Calculated properties

With HSE06 on r²SCAN geometries, we obtain for an O atom (bonded to 3 In and 1 Ga; 3.96 Å from the defect) at interstitial H (charge -1; as H on metal; nearest metals Zn at 1.6 Å, Zn at 1.9 Å, In at 2.5 Å, Zn at 2.7 Å and In at 2.8 Å) in amorphous InGaZnO4 (cooled at 3 K/ps) (remark: such values missed their lab check; a learned potential made the glass; usually not the lowest form at this charge; includes a lasting rearrangement of the glass) a nuclear quadrupole coupling constant C_Q of ¹⁷O of 2.53 MHz.